First-principles data

Within PBEsol on HSE06 geometries, silicon-site phosphorus neighboring a silicon monovacancy in α-quartz SiO2 (P3221, no. 154) (charge 0, spin 1/2, about C1 symmetry, nucleus: P with 4 O at 1.45 to 1.58 Å, part of the defect, 3.87 Å from the atom with the most spin) (remark: the isotropic part lacks core polarization; in a test radical the isotropic part was over 25% off the all-electron value) is found to have a ³¹P Fermi contact hyperfine constant of -0.21 MHz and an anisotropic part of the ³¹P hyperfine tensor, (A∥ − a_iso)/2 of 0.52 MHz. A phosphorus monovacancy in InP (charge 0, spin 1/2, about D2d symmetry, nucleus: P with 4 In at 2.56 Å, 6.54 Å from the atom with the most spin, mean of 8 alike) was studied in DD-PBE0 on HSE06 geometries (remark: this charge is never the stable one; a mean over unlike nuclei or directions; the isotropic part lacks core polarization), where its ³¹P Fermi contact hyperfine constant equals 17.9 MHz and its anisotropic part of the ³¹P hyperfine tensor, (A∥ − a_iso)/2 equals 2.26 MHz.